## alpha-Al₂O₃, Si(Al)–Hf(Al) pair, charge state +1, total spin 1/2, approximate point group C3
PBEsol on HSE06 geometries results
remark: this charge is never the stable one
total aluminum spin population: 0.03 electrons
total hafnium spin population: 0.12 electrons
total oxygen spin population: 0.47 electrons
total silicon spin population: 0.39 electrons

## wurtzite AlN in P6₃mc, Y(Al) defect, Q = +1, S = 1/2, point group ~Cs
DFT-HSE06 results
total aluminum spin population: -0.01 electrons
total nitrogen spin population: 0.95 electrons
total yttrium spin population: 0.05 electrons

## HfO₂ in Pca2₁, Sc(Hf)–Al(Hf) pair, charge state -1, total spin 1/2, approximate point group C1
PBEsol on HSE06 geometries results
remark: this charge is never the stable one; the electron may be partly the host's own
total aluminum spin population: -0.01 electrons
total hafnium spin population: -0.01 electrons
total oxygen spin population: 1.02 electrons
total scandium spin population: 0.00 electrons

## ordered Hf₀.₅Zr₀.₅O₂ in Pc, Y(Hf)–Al(Hf) pair, polar orthorhombic, layer-by-layer Hf/Zr ordering on (001), defect charge -1, total spin 1/2, defect point group ≈ C1
PBEsol on HSE06 geometries results
remark: this charge is never the stable one
total aluminum spin population: -0.01 electrons
total hafnium spin population: 0.00 electrons
total oxygen spin population: 1.01 electrons
total yttrium spin population: 0.00 electrons
total zirconium spin population: -0.01 electrons

## argutite (GeO₂), Ga(Ge)–Al(Ge) pair, defect charge 0, total spin 1, approximate point group Cs
DD-PBE0 on HSE06 geometries results
total aluminum spin population: -0.01 electrons
total gallium spin population: -0.01 electrons
total germanium spin population: -0.03 electrons
total oxygen spin population: 2.05 electrons

## sinoite (Si₂N₂O), P(Si)–Al(Si) pair, charge state -1, total spin 1/2, approximate point group C1
DD-PBE0 on HSE06 geometries results
remark: this charge is never the stable one
total aluminum spin population: 0.00 electrons
total nitrogen spin population: 0.30 electrons
total oxygen spin population: 0.21 electrons
total phosphorus spin population: 0.45 electrons
total silicon spin population: 0.05 electrons